Computed values

chalcopyrite copper gallium disulfide
functional: r2SCAN
elastic constant C33: 119.3 GPa
elastic constant C44: 52.69 GPa
ν_VRH: 0.307
polycrystalline longitudinal elastic wave velocity vl: 5.608 km s⁻¹
polycrystalline transverse sound velocity: 2.957 km s⁻¹
Debye temperature ΘD from the average sound velocity: 370.1 K
experiment: Debye temperature = 356 K (limit T to 0 K)

K2PdNiH6 [P-3m1]
functional: PBEsol
elastic constant C33: 182.7 GPa
elastic constant C44: 5.99 GPa
ν_VRH: 0.281

tetragonal Lu2 O2 Sb1 [I4/mmm, tetragonal]
functional: PBEsol
elastic constant C33: 135.2 GPa
elastic constant C44: 24.51 GPa
ν_VRH: 0.298
polycrystalline longitudinal elastic wave velocity vl: 3.817 km s⁻¹
polycrystalline transverse sound velocity: 2.047 km s⁻¹
Debye temperature ΘD from the average sound velocity: 259.8 K

BaAl2In2O7 [P63/m], at 4.5 GPa
functional: r2SCAN
elastic constant C33: 284.5 GPa
elastic constant C44: 63.26 GPa
ν_VRH: 0.320
polycrystalline longitudinal elastic wave velocity vl: 6.727 km s⁻¹
polycrystalline transverse sound velocity: 3.461 km s⁻¹
Debye temperature ΘD from the average sound velocity: 483.7 K

ScCuTe2 [R-3m]
functional: PBEsol
elastic constant C33: 109.8 GPa
elastic constant C44: 14.47 GPa
ν_VRH: 0.356

tetragonal Al1 Au1 Sc2 [P4/mmm, tetragonal]
functional: r2SCAN
elastic constant C33: 95.02 GPa
elastic constant C44: 66.17 GPa

tetragonal La1 Os1 Ru1 Si2 [I-4m2, tetragonal]
functional: HSE06
elastic constant C33: 178.8 GPa
elastic constant C44: 84.26 GPa
ν_VRH: 0.226
polycrystalline longitudinal elastic wave velocity vl: 5.315 km s⁻¹
polycrystalline transverse sound velocity: 3.161 km s⁻¹
Debye temperature ΘD from the average sound velocity: 399.7 K

tetragonal Hf2 O1 Zr2 [P4/mmm, tetragonal]
functional: r2SCAN
elastic constant C33: 215.7 GPa
elastic constant C44: 96.79 GPa
ν_VRH: 0.262
polycrystalline longitudinal elastic wave velocity vl: 4.950 km s⁻¹
polycrystalline transverse sound velocity: 2.811 km s⁻¹
Debye temperature ΘD from the average sound velocity: 352.2 K

rhombohedral Cu3 Mo3 Rh2 [R32, rhombohedral]
functional: HSE06
elastic constant C33: 341.4 GPa
elastic constant C44: 69.58 GPa
ν_VRH: 0.335
polycrystalline longitudinal elastic wave velocity vl: 5.638 km s⁻¹
polycrystalline transverse sound velocity: 2.811 km s⁻¹
Debye temperature ΘD from the average sound velocity: 391.4 K

tetragonal cadmium tin nitride (CdSnN₂) [I4₁/amd, tetragonal]
functional: r2SCAN
elastic constant C33: 193.9 GPa
elastic constant C44: 96.62 GPa
ν_VRH: 0.286
polycrystalline longitudinal elastic wave velocity vl: 5.614 km s⁻¹
polycrystalline transverse sound velocity: 3.075 km s⁻¹
Debye temperature ΘD from the average sound velocity: 434.2 K

tetragonal Sc1 Sn4 Ti1 Zr4 [P4/m, tetragonal]
functional: PBEsol
elastic constant C33: 155.8 GPa
elastic constant C44: 86.10 GPa
ν_VRH: 0.260
polycrystalline longitudinal elastic wave velocity vl: 5.201 km s⁻¹
polycrystalline transverse sound velocity: 2.964 km s⁻¹
Debye temperature ΘD from the average sound velocity: 350.9 K

RhAgIr6 [P4/mmm]
functional: r2SCAN
elastic constant C33: 471.3 GPa
elastic constant C44: 171.8 GPa
ν_VRH: 0.290
polycrystalline longitudinal elastic wave velocity vl: 5.160 km s⁻¹
polycrystalline transverse sound velocity: 2.804 km s⁻¹
Debye temperature ΘD from the average sound velocity: 382.4 K

tetragonal silicon disulfide (SiS₂) [P4₂/nmc, tetragonal]
functional: LDA
elastic constant C33: 35.22 GPa
elastic constant C44: 13.38 GPa
ν_VRH: 0.269

rhombohedral Mg2 O6 Sr1 U1 [R-3, rhombohedral]
functional: PBEsol
elastic constant C33: 231.1 GPa
elastic constant C44: 46.04 GPa
ν_VRH: 0.303
polycrystalline longitudinal elastic wave velocity vl: 5.890 km s⁻¹
polycrystalline transverse sound velocity: 3.130 km s⁻¹
Debye temperature ΘD from the average sound velocity: 433.9 K

CsGeBiBr6 [P312]
functional: r2SCAN
elastic constant C33: 10.94 GPa
elastic constant C44: 4.93 GPa
ν_VRH: 0.358
polycrystalline longitudinal elastic wave velocity vl: 2.045 km s⁻¹
polycrystalline transverse sound velocity: 0.961 km s⁻¹
Debye temperature ΘD from the average sound velocity: 92.49 K

rhombohedral yttrium(III) bromide (YBr₃) [R-3, rhombohedral]
functional: HSE06+D3
elastic constant C33: 10.82 GPa
elastic constant C44: 2.19 GPa
ν_VRH: 0.290

tetragonal Ag1 Ga2 Sc2 [P4/mbm, tetragonal]
functional: HSE06
elastic constant C33: 127.6 GPa
elastic constant C44: 73.40 GPa
ν_VRH: 0.225
polycrystalline longitudinal elastic wave velocity vl: 5.277 km s⁻¹
polycrystalline transverse sound velocity: 3.143 km s⁻¹
Debye temperature ΘD from the average sound velocity: 387.6 K

tetragonal La1 Pd1 Sr3 [I4mm, tetragonal]
functional: PBEsol
elastic constant C33: 24.07 GPa
elastic constant C44: 11.84 GPa
ν_VRH: 0.250
polycrystalline longitudinal elastic wave velocity vl: 2.826 km s⁻¹
polycrystalline transverse sound velocity: 1.632 km s⁻¹
Debye temperature ΘD from the average sound velocity: 155.6 K

hexagonal Ag1 Lu1 O2 [P6₃/mmc, hexagonal]
functional: HSE06
elastic constant C33: 282.2 GPa
elastic constant C44: 11.32 GPa
ν_VRH: 0.367

tetragonal Ag8 Ge1 [I4/mmm, tetragonal]
functional: r2SCAN
elastic constant C33: 123.2 GPa
elastic constant C44: 41.97 GPa
ν_VRH: 0.376
polycrystalline longitudinal elastic wave velocity vl: 3.702 km s⁻¹
polycrystalline transverse sound velocity: 1.651 km s⁻¹
Debye temperature ΘD from the average sound velocity: 214.4 K

trigonal Br1 Rh1 S1 [P3m1, trigonal]
functional: LDA
elastic constant C33: 30.59 GPa
elastic constant C44: 8.52 GPa
ν_VRH: 0.293

rhombohedral Pt3 Se2 [R32, rhombohedral]
functional: rev-vdW-DF2
elastic constant C33: 205.1 GPa
elastic constant C44: 6.35 GPa
ν_VRH: 0.424
polycrystalline longitudinal elastic wave velocity vl: 3.461 km s⁻¹
polycrystalline transverse sound velocity: 1.255 km s⁻¹
Debye temperature ΘD from the average sound velocity: 158.5 K

tetragonal C5 Ta1 Ti4 [I4/m, tetragonal]
functional: r2SCAN
elastic constant C33: 572.5 GPa
elastic constant C44: 205.7 GPa
ν_VRH: 0.199
polycrystalline longitudinal elastic wave velocity vl: 8.981 km s⁻¹
polycrystalline transverse sound velocity: 5.507 km s⁻¹
Debye temperature ΘD from the average sound velocity: 830.6 K

hexagonal C1 In1 Ti1 W1 [P6₃mc, hexagonal]
functional: r2SCAN
elastic constant C33: 301.9 GPa
elastic constant C44: 114.3 GPa
ν_VRH: 0.235
polycrystalline longitudinal elastic wave velocity vl: 5.616 km s⁻¹
polycrystalline transverse sound velocity: 3.304 km s⁻¹
Debye temperature ΘD from the average sound velocity: 446.3 K

rhombohedral Cr3 Te4 [R-3, rhombohedral], using the Mo₃Te₄ cell parameters
functional: r2SCAN
elastic constant C33: 19.82 GPa
elastic constant C44: 14.23 GPa
ν_VRH: 0.162
polycrystalline longitudinal elastic wave velocity vl: 2.026 km s⁻¹
polycrystalline transverse sound velocity: 1.287 km s⁻¹
Debye temperature ΘD from the average sound velocity: 141.5 K

trigonal O6 Sn2 Te1 [P-31m, trigonal]
functional: rev-vdW-DF2
elastic constant C33: 30.70 GPa
elastic constant C44: 7.89 GPa
ν_VRH: 0.261

rhombohedral Ta2 W5 [R-3m, rhombohedral]
functional: PBEsol
elastic constant C33: 439.0 GPa
elastic constant C44: 136.6 GPa
ν_VRH: 0.306
polycrystalline longitudinal elastic wave velocity vl: 4.948 km s⁻¹
polycrystalline transverse sound velocity: 2.615 km s⁻¹
Debye temperature ΘD from the average sound velocity: 344.3 K

Co2Al3 [P-3m1]
functional: PBEsol
elastic constant C33: 310.9 GPa
elastic constant C44: 81.43 GPa
ν_VRH: 0.263
polycrystalline longitudinal elastic wave velocity vl: 7.274 km s⁻¹
polycrystalline transverse sound velocity: 4.124 km s⁻¹
Debye temperature ΘD from the average sound velocity: 576.1 K

hexagonal Ge6 Hf1 Ni6 [P6/mmm, hexagonal]
functional: r2SCAN
elastic constant C33: 390.2 GPa
elastic constant C44: 64.80 GPa
ν_VRH: 0.316
polycrystalline longitudinal elastic wave velocity vl: 5.290 km s⁻¹
polycrystalline transverse sound velocity: 2.742 km s⁻¹
Debye temperature ΘD from the average sound velocity: 386.5 K

rhombohedral Au2 C1 Zr2 [R-3m, rhombohedral], using the Ti₂Au₂C cell parameters
functional: PBEsol
elastic constant C33: 519.1 GPa
elastic constant C44: 130.4 GPa
ν_VRH: 0.352
polycrystalline longitudinal elastic wave velocity vl: 5.504 km s⁻¹
polycrystalline transverse sound velocity: 2.632 km s⁻¹
Debye temperature ΘD from the average sound velocity: 363.2 K

tetragonal Bi1 Ca4 Cl1 Se2 [I4/mmm, tetragonal]
functional: r2SCAN
elastic constant C33: 82.11 GPa
elastic constant C44: 22.49 GPa
ν_VRH: 0.227
polycrystalline longitudinal elastic wave velocity vl: 4.375 km s⁻¹
polycrystalline transverse sound velocity: 2.600 km s⁻¹
Debye temperature ΘD from the average sound velocity: 281.6 K

hexagonal La3 Si2 Zn4 [P-62m, hexagonal]
functional: r2SCAN
elastic constant C33: 130.6 GPa
elastic constant C44: 58.99 GPa
ν_VRH: 0.348